Computed values

Formula & Symmetry & System & Functional & Calculated band gap [eV] & expt. \\
\hline
ordered Sn0.5Si0.5C & P3m1 & (0001)-plane biaxial strain: -2.25%, cell clamped out of plane & PBEsol0 & 3.1 & - \\
gamma-molybdenum monocarbide & P-6m2 & +0.75% shear deformation between [1-100] and [11-20] & LDA & 0.0 & unstrained MoC (NaCl type, Fm-3m): band gap 0 eV (a metal, no gap) \\